Computed values

According to r2SCAN+rVV10, MgHfNiZn (F-43m) has a volume of 15.5 Å³/atom.